First-principles data

According to r2SCAN+rVV10//rev-vdW-DF2, the elementary step SiHCl₂* + * → SiHCl* + Cl* on Cu(111) (remark: not checked against measurements) has a reaction energy (each species adsorbed separately) of -0.09 eV.

At the r2SCAN on r2SCAN+rVV10 geometries level, a vacuum-separated Hf₀.₅Zr₀.₅O₂ (001) slab containing 6 cation layers and constructed from the monoclinic structure (space group P21/c) (Hf and Zr in alternate planes, with 2 H2O taken up on each face per 27 Å² cell) (remark: not checked against measurements; sensitive to the arrangement of H) shows a magnitude of the difference between its faces' vacuum levels of 0.25 eV.

According to transition-state theory on optB88-vdW//r2SCAN+rVV10, aniline adsorbed on Cl/NH-terminated β-Si₃N₄(0001) (6.0 Cl nm⁻², 6.0 NH nm⁻²) (1.50 nm² cell, gas at 10 Pa) (remark: not checked against measurements) has a log10 of the equilibrium fractional coverage by the intact molecule, ignoring reactions (250 °C) of -8.2.

At the ωB97M-V/C-PCM//B3LYP-D4 level, Ge–Si bond oxidation in Ge(SiH₃)(OH)₂-SiH₃ (SiGe cluster model) by aqueous H₂O₂ (no further explicit waters, etchant at 1 mol/L, one-step oxidation) (remark: this method missed its lab check; probably too high, as this functional overestimates saddles with a long O-O bond) shows a Gibbs energy of the transition state relative to the separated reactants (Ge-O forms, Si-O forms, Ge-Si breaks, O-O breaks and H transfer, 25 °C) of 160.4 kJ/mol.

At the HSE06-D3//r2SCAN+rVV10 level, CF2 adsorbed on bare In0.5Ga0.5As(110) (coverage 0.69 per nm², intact) (remark: the same calculation in r2SCAN+rVV10 missed its lab check; the alloy is an ordered stand-in; a bond of the surface opens) shows an adsorption energy (negative if bound) of -1.39 eV.

According to PBEsol, cubic rocksalt (B1) GaN with 25% yttrium substitution on the cation sublattice (stress-free, one quasi-random Ga36Y12N48 cell) (remark: not checked against measurements) has a lattice constant a of 4.458 Å.

According to HSE06, interstitial H near the interface of HfO2/SiO2 on Si(110) (2.7 Å into the amorphous SiO2 from interface 4, the lower (110) face of Si against SiO2, bonded to 1 O at charge +1, bonded to 1 H at charge -1) (remark: one site in one model; a metastable level; the defect moves or rebonds away from this site; this method missed its lab check) has a transition level above valence band of Si (0/-1) of 0.83 eV, a transition level below conduction band of Si (0/-1) of 0.29 eV, a transition level above valence band of amorphous HfO2 (0/-1) of 3.42 eV, a transition level below conduction band of amorphous HfO2 (0/-1) of 2.14 eV, a transition level above valence band of amorphous SiO2 (0/-1) of 4.25 eV and a transition level below conduction band of amorphous SiO2 (0/-1) of 3.22 eV.

According to r2SCAN, S (Si site) at the Si-term. NiSi₂(111)/Si-term. 3C-SiC(111) coincidence interface (substituting for Si 2.4 Å from the interface plane, one solute atom per 1.13 nm², matched at 9:13 surface cells, rotated by 13.9°, SiC strained by 2.9% and 2.9%) (remark: not checked against measurements; an idealized interface, with no sites tried inside the SiC) has a segregation energy from a substitutional site in bulk NiSi2 (negative if bound) of -0.14 eV.

At the HSE06 on r2SCAN geometries level, an In atom (neighbours O at 2.02, 2.11 and 2.21 Å; H at 1.75 Å; nearest metal In at 3.19 Å; 1.75 Å from the defect) at an O vacancy holding one H (charge -1; as H on metal; the missing O was bonded to 3 In and 1 Ga; nearest metals In at 2.2 Å, In at 2.2 Å, Ga at 2.6 Å, In at 2.9 Å and In at 3.0 Å) in amorphous In-Ga-Zn oxide (In:Ga:Zn = 4:1:1) (remark: such values missed their lab check, which had only other elements; a learned potential made the glass; metals trap two of the electrons, and in HSE06 such forms are almost never as stable as charge +1; includes a lasting rearrangement of the glass) shows a quadrupole coupling C_Q of ¹¹⁵In of -407 MHz and a field-gradient asymmetry η of 0.77.

At the HSE06 level, Mg on Si's site next to a vacancy of O in alpha-quartz SiO2 (space group P3221) (charge -1, spin 1/2, about C1 symmetry, nucleus: Si with 3 O at 1.61 to 1.62 Å, with the most spin) shows a net spin on the atom (in its Voronoi cell) of 0.651 electrons, a net s spin on the atom (in its PAW sphere) of 0.109 electrons, a net p spin on the atom (in its PAW sphere) of 0.152 electrons and a net d spin on the atom (in its PAW sphere) of 0.023 electrons.

At the RPBE on rescaled r2SCAN geometries level, Al on one Ir site paired with O displaced from the center of a second, vacant Ir site in cubic iridium (space group Fm3̄m) (108-site supercell, 2.89 Å apart, on lattice sites 2.72 Å apart, sharing 1 host neighbour, O beside 3 Ir) (remark: the same calculation in r2SCAN missed its lab check on indium's pairs in Cu and Ag; may include binding to the vacancy beside O) shows a binding energy (positive if they attract) of 0.100 eV.

According to DD-PBE0, interstitial hydrogen in amorphous indium gallium zinc oxide (In:Ga:Zn = 1:1:2) (162-atom sample no. 6, Fermi level at the conduction band minimum, against ½H2) (remark: a learned potential made the glass; not checked against measurements) has a formation energy at the most stable site (charge +1) of -0.65 eV and a formation energy at the most stable site (charge -1, counting only the hydride at -1) of 0.09 eV.

At the LDA on r2SCAN+rVV10 geometries level, gallium substituting for zinc at the 180-degree domain wall on (112̄0) in wurtzite ZnO (the armchair inversion boundary, charge +1, one defect per 116 Å² of wall) (remark: not checked against measurements; uncorrected for its images' field, which can attract the wall) shows a binding energy to the wall (positive if they attract) of 0.033 eV and a size of its energy difference between the two domains of 0.001 eV.

According to transition-state theory on rev-vdW-DF2//r2SCAN+rVV10 (no better than guessing on published processes), the initial uptake of tetrakis(dimethylamido)hafnium after the inhibitor acetylacetone (enol) (100 Pa; a full layer wherever it stays) on amorphous WO3 with 4.1 OH per nm² (a model of tungsten's native oxide) versus amorphous HfO2 with 6.7 OH per nm² (precursor at 10 Pa) (remark: this method missed its lab check on sticking probabilities; first steps on ideal surfaces, not a film's selectivity; one patch of a glass that a learned potential made; the limits are for a further step that takes 1 s or no time; this approach missed its lab check on selectivity; uptake on HfO2 may be too low; uptake on oxidised W is rough) has a lower limit of log10 of the uptake rate on oxidised W over that on HfO2 (150 °C) of 17.6, a lower limit of log10 of the uptake rate on oxidised W over that on HfO2 (250 °C) of 16.2, a upper limit of log10 of the uptake rate on oxidised W over that on HfO2 (150 °C) of 23.8 and a upper limit of log10 of the uptake rate on oxidised W over that on HfO2 (250 °C) of 24.0.

According to ωB97M-V//ωB97X-D3(BJ), the reaction AlH(NiPr₂)(g) → Al(NiPr₂)(g) + H(g) (remark: not checked against measurements) has a bond dissociation energy at 0 K of 1.60 eV.

According to HSE06, P21/c HfO₂ with 12.5% of the cations replaced by Sc, charge-balanced by O vacancies at 3.12% site concentration (stress-free, one quasi-random Hf28Sc4O62 cell) (remark: not checked against measurements) has a shortest edge of the pseudocubic cell of 5.142 Å, a middle edge of the pseudocubic cell of 5.158 Å and a longest edge of the pseudocubic cell of 5.296 Å.